Simulation summary

Within r²SCAN+rVV10, NH3 on NH2-functionalized α-cristobalite SiO2(101) (4.9 NH2 per nm²) (coverage 0.61 per nm², intact) (remark: the surface is metastable, as it has a lower form) is found to have a shortest H···N hydrogen-bond distance (surface N-H donor) of 2.23 Å and a largest change in N-H bond length on adsorption of 0.004 Å.